{"formula": "Bi4As3", "sg": "R-3m", "case": "neutral Bi monovacancy (6-fold site), 28-atom cell, Bi-rich growth conditions", "xc": "GAM", "remark": "doubtful: it includes the strain energy of another functional's geometry", "formation energy [eV]": -0.80}
{"formula": "Co4Fe3Si", "sg": "I4/mmm", "case": "neutral Si monovacancy, 32-atom cell, chemical potentials of the pure elements", "xc": "r2SCAN+rVV10", "remark": "doubtful: it includes the strain energy of another functional's geometry", "formation energy [eV]": 3.33}
{"formula": "Sc5NO5", "sg": "C2/m", "case": "neutral Sc vacancy (site 3 of 3), 33-atom cell, from the pure elements", "xc": "SevenNet-l3i5 (machine-learned potential)", "formation energy [eV]": 1.60}
{"formula": "MoW3S5Te3", "sg": "Pm", "case": "neutral S monovacancy (site 2 of 5), 24-atom cell, chemical potentials of the pure elements", "xc": "r2SCAN+rVV10", "formation energy [eV]": 3.84}
{"formula": "AlTi3CN MAX phase", "sg": "P-3m1", "case": "neutral Ti-on-Al antisite, 48-atom cell, chemical potentials of the pure elements", "xc": "optPBE-vdW", "remark": "doubtful: it includes the strain energy of another functional's geometry", "formation energy [eV]": 1.07}
{"formula": "Tl2ScLiF6", "sg": "Fm-3m", "case": "neutral Sc monovacancy, 40-atom cell, chemical potentials of the pure elements", "xc": "MACE-MPA-0 (machine-learned potential)", "formation energy [eV]": 11.59}
{"formula": "ordered Ta0.2Nb0.8Mo", "sg": "P4/mmm", "case": "neutral Ta-on-Mo antisite (site 3 of 3), 40-atom cell, chemical potentials of the pure elements", "xc": "PET-OMAD-S (machine-learned potential)", "formation energy [eV]": 0.23}
{"formula": "Ga5InSb6", "sg": "P3m1", "case": "neutral Ga monovacancy (site 3 of 5), 48-atom cell, chemical potentials of the pure elements", "xc": "r2SCAN-L", "remark": "doubtful: it includes the strain energy of another functional's geometry", "formation energy [eV]": 2.08}
{"formula": "Au8Ni4Ba", "sg": "I4/mmm", "case": "neutral O in an interstitial position, 26-atom cell, chemical potentials of the pure elements", "xc": "r2SCAN+rVV10", "remark": "doubtful: it includes the strain energy of another functional's geometry", "formation energy [eV]": -0.26}
{"formula": "ZnCuTi6", "sg": "P4/mmm", "case": "neutral Ti monovacancy (next to 2 Cu, 8 Ti and 2 Zn), 32-atom cell, chemical potentials of the pure elements", "xc": "PET-OMAD-S (machine-learned potential)", "formation energy [eV]": 1.65}
{"formula": "GaZnCu2Te4", "sg": "I-42m", "case": "neutral Cu monovacancy, 32-atom cell, chemical potentials of the pure elements", "xc": "r2SCAN", "formation energy [eV]": 0.94}
{"formula": "Sn3InAu2", "sg": "P-6m2", "case": "neutral In-on-Au antisite (next to 1 Au, 1 In and 6 Sn), 36-atom cell, chemical potentials of the pure elements", "xc": "HSE06", "remark": "doubtful: it includes the strain energy of another functional's geometry", "formation energy [eV]": 0.46}
{"formula": "ordered MoS1.5Te0.5", "sg": "P-3m1", "case": "neutral Te monovacancy, 36-atom cell, chemical potentials of the pure elements", "xc": "r2SCAN+D3(BJ)", "formation energy [eV]": 1.54}
{"formula": "LaZrNi2Ge2", "sg": "P-3m1", "case": "neutral Ge vacancy, 24-atom cell, from the pure elements", "xc": "PBEsol", "formation energy [eV]": 3.23}
{"formula": "Al3Ga4ScN8", "sg": "Cm", "case": "neutral Ga-on-Al antisite (site 2 of 3), 32-atom cell, chemical potentials of the pure elements", "xc": "r2SCAN", "formation energy [eV]": 1.93}
{"formula": "Ga2ZnGeO6", "sg": "P-3m1", "case": "neutral Ga-on-Zn antisite, 40-atom cell, chemical potentials of the pure elements", "xc": "PBEsol", "formation energy [eV]": -1.24}
{"formula": "ZnAs2", "sg": "I4122", "case": "neutral Zn-on-As antisite, 24-atom cell, Zn-rich", "xc": "HSE06", "remark": "doubtful: it includes the strain energy of another functional's geometry", "formation energy [eV]": 1.86}
{"formula": "Al9CoMoNb", "sg": "P312", "case": "neutral Al monovacancy (site 3 of 4), 36-atom cell, chemical potentials of the pure elements", "xc": "LDA", "remark": "doubtful: it includes the strain energy of another functional's geometry", "formation energy [eV]": 1.72}
{"formula": "Ga3In3P2Sb4", "sg": "Cm", "case": "neutral Sb-on-Ga antisite (next to 2 P and 2 Sb), 36-atom cell, chemical potentials of the pure elements", "xc": "optB88-vdW", "remark": "doubtful: it includes the strain energy of another functional's geometry", "formation energy [eV]": 1.11}
{"formula": "Ti2LaSrO6", "sg": "I-42m", "case": "neutral La monovacancy, 40-atom cell, chemical potentials of the pure elements", "xc": "PET-MAD-S 1.6 (machine-learned potential)", "formation energy [eV]": 3.11}
{"formula": "SnTaS2Se2", "sg": "P-3m1", "case": "neutral Se monovacancy, 24-atom cell, chemical potentials of the pure elements", "xc": "r2SCAN+D3(BJ)", "formation energy [eV]": 2.60}
{"formula": "Zr2CS MAX phase", "sg": "P63/mmc", "case": "neutral C vacancy, 32-atom cell, from the pure elements", "xc": "PET-OMat-S (machine-learned potential)", "formation energy [eV]": 2.58}
{"formula": "ReRb2Cl6", "sg": "Fm-3m", "case": "neutral Cl monovacancy, 36-atom cell, chemical potentials of the pure elements", "xc": "PET-OMat-S (machine-learned potential)", "remark": "not the ground state", "formation energy [eV]": 2.89}
{"formula": "AlHf4Ge7", "sg": "C2", "case": "neutral Hf monovacancy (next to 2 Al and 8 Ge), 48-atom cell, chemical potentials of the pure elements", "xc": "MS-PBEl", "remark": "doubtful: it includes the strain energy of another functional's geometry", "formation energy [eV]": 2.75}